PBEsol run on CdIn2, (001) thin film, about 8 Å thick ({111} on the underlying cubic axes), with Al for the outermost In finished: mean distance to the nearest neighbour = 2.980 Å, height between the outermost atoms = 4.569 Å, distance from a replaced site to the nearest atom of the rest of the film = 2.980 Å
PBE run on FeB-type hafnium monosilicide (010) surface, 7.6 Å film finished: mean distance to the nearest neighbour = 2.548 Å, distance between the film's outermost nuclei = 5.845 Å, shortest distance between two atoms = 2.417 Å
r2SCAN run on Ta2NbP3 (10-10) surface in P-62m, 14.8 Å film finished: mean distance to the nearest neighbour = 2.504 Å, distance between the film's outermost nuclei = 13.51 Å, shortest distance between two atoms = 2.447 Å
PBE run on AuCuSn2 (11-20) surface in P-3m1, 4.3 Å film finished: mean distance to the nearest neighbour = 2.641 Å, distance between the film's outermost nuclei = 2.407 Å, shortest distance between two atoms = 2.632 Å
PBEsol run on Zintl phase sodium thallide (001) surface, 11.2 Å film finished: mean distance to the nearest neighbour = 3.234 Å, distance between the film's outermost nuclei = 10.07 Å, shortest distance between two atoms = 3.168 Å
PBE run on rock salt scandium(III) nitride (001) surface, 4.5 Å film finished: mean distance to the nearest neighbour = 2.136 Å, distance between the film's outermost nuclei = 2.139 Å, shortest distance between two atoms = 2.136 Å
PBE run on TiSi in Cmmm, (010) surface, 12.5 Å film finished: mean distance to the nearest neighbour = 2.633 Å, distance between the film's outermost nuclei = 10.64 Å, shortest distance between two atoms = 2.632 Å
PBE run on FeNiB2 (100) surface in Pmn2_1, 4.6 Å film (remark: doubtful) finished: mean distance to the nearest neighbour = 1.943 Å, distance between the film's outermost nuclei = 3.154 Å, shortest distance between two atoms = 1.817 Å
r2SCAN+D3(BJ) run on B4N3P in R-3m, sheet, 2 layers finished: mean distance to the nearest neighbour = 1.509 Å, height between the outermost atoms = 5.515 Å, mean spacing of the layers = 3.587 Å
PBEsol run on ScCuSi (10-10) surface in P-62m, 21.9 Å film finished: mean distance to the nearest neighbour = 2.532 Å, distance between the film's outermost nuclei = 20.97 Å, shortest distance between two atoms = 2.398 Å
PBE run on Ga2O3 (gallium sesquioxide), (100) thin film, about 12 Å thick, with In for the outermost Ga finished: mean distance to the nearest neighbour = 1.899 Å, height between the outermost atoms = 10.61 Å, distance from a replaced site to the nearest atom of the rest of the film = 2.117 Å
PBEsol run on Nb2CN in Pmmn, (010) surface, 4.4 Å film finished: mean distance to the nearest neighbour = 2.141 Å, distance between the film's outermost nuclei = 2.417 Å, shortest distance between two atoms = 2.090 Å
PBE+D3(BJ) run on CdCl2-type nickelous chloride, 2D sheet, 1 layer finished: mean distance to the nearest neighbour = 2.389 Å, height between the outermost atoms = 2.631 Å, lattice constant a = 3.454 Å
r2SCAN run on GeSb2Se2Te2 (10-11) surface in R-3m, 7.1 Å film finished: mean distance to the nearest neighbour = 2.631 Å, distance between the film's outermost nuclei = 6.966 Å, shortest distance between two atoms = 2.456 Å
rev-vdW-DF2 run on MoSeTe in P-3m1, 2D sheet, 2 layers finished: mean distance to the nearest neighbour = 2.610 Å, height between the outermost atoms = 10.11 Å, mean spacing of the layers = 6.538 Å
PBEsol run on B1 lead monotelluride (001) surface, 6.4 Å film finished: mean distance to the nearest neighbour = 2.993 Å, distance between the film's outermost nuclei = 3.332 Å, shortest distance between two atoms = 2.993 Å
PBEsol run on Bi2Sb2Se3Te3 (010) surface in C2/m, 8.4 Å film finished: mean distance to the nearest neighbour = 2.722 Å, distance between the film's outermost nuclei = 7.961 Å, shortest distance between two atoms = 2.625 Å
PBEsol run on ordered In0.5Al0.5P (010) surface in Pmc2_1, 20.8 Å film finished: mean distance to the nearest neighbour = 2.410 Å, distance between the film's outermost nuclei = 18.78 Å, shortest distance between two atoms = 2.362 Å
PBE run on TiCuAl4 (100) surface in P4/nmm, 4.0 Å film finished: mean distance to the nearest neighbour = 2.529 Å, distance between the film's outermost nuclei = 3.811 Å, shortest distance between two atoms = 2.412 Å
PBE run on PdNiBi2 (10-10) surface in P-3m1, 14.7 Å film finished: mean distance to the nearest neighbour = 2.719 Å, distance between the film's outermost nuclei = 13.14 Å, shortest distance between two atoms = 2.680 Å
PBE run on Hf3S3Te2Se, 2D sheet finished: mean distance to the nearest neighbour = 2.647 Å, height between the outermost atoms = 3.232 Å, lattice constant a = 6.545 Å, mean distance from Te to its 3 nearest neighbours = 2.907 Å, mean distance from Se to its 3 nearest neighbours = 2.686 Å
PBEsol run on Hf2VRh (110) surface in P4/mmm, 4.5 Å film finished: mean distance to the nearest neighbour = 2.573 Å, distance between the film's outermost nuclei = 2.421 Å, shortest distance between two atoms = 2.553 Å
PBEsol run on alpha-Zr in P63/mmc, (10-10) surface, 8.3 Å film finished: mean distance to the nearest neighbour = 3.007 Å, distance between the film's outermost nuclei = 5.108 Å, shortest distance between two atoms = 3.007 Å
PBE+D3(BJ) run on ordered SnS1.5Se0.5 in Cm, 2D sheet, 2 layers finished: mean distance to the nearest neighbour = 2.607 Å, height between the outermost atoms = 9.014 Å, mean spacing of the layers = 5.896 Å